DFT results

We ran r²SCAN+rVV10 on R-3m RbYS2(10-14) on Pn-3m Cu2O(110) and found that its work of separation is 1.18 J/m², its shortest distance across is 2.10 Å and its interface dipole is -1.72 eV.
We ran HSE06 hybrid DFT on interstitial Cl at the Mo(110)/4H-SiC(0001) interface (1.22×10¹⁴ atoms/cm²) (remark: another sort of site lies lower; a coarse k-mesh; an idealized interface; the same calculation in r2SCAN failed its lab check on Si and Ge) and found that its shift of the electron barrier (doped less clean) is -0.40 eV.
When CoAl(110)/LaScO3(100) (orthorhombic perovskite structure) is calculated with r²SCAN+rVV10, the spacing is 2.05 Å.
We ran r²SCAN+rVV10 on a film of trigonal Ti3O(10-10) on tetragonal Mo5Ge3(100) and found that its work of separation is 3.44 J/m², its shortest distance across is 2.53 Å and its contact potential is -0.88 eV.
We ran a dielectric-dependent hybrid with spin–orbit coupling on a CaHfO3/LaAlxSc1−xO3 (x = 0.25) heterostructure, pseudomorphic on Ca0.5Pb0.5SnO3(001) (remark: this method failed a lab check: barrier for electrons) and found that its electron barrier from the first layer into the second is 0.087 eV.
When a tetragonal ThOSe(001)/cubic BaO(100) heterostructure is calculated with r²SCAN+rVV10 with HSE06 band edges, the valence offset (film less substrate) is -0.54 eV and the conduction offset (film less substrate) is -2.45 eV.
When a MoN contact on ZnO(0001) is calculated with r²SCAN with HSE06 band edges (remark: this method failed its lab check), the electron barrier is -0.42 eV and the hole barrier is 2.92 eV.
When P-6m2 WN(10-10) on C2/m BiS2(10-1) is calculated with r²SCAN+rVV10 (remark: this method failed a lab check: work of separation), the work of separation is 0.77 J/m².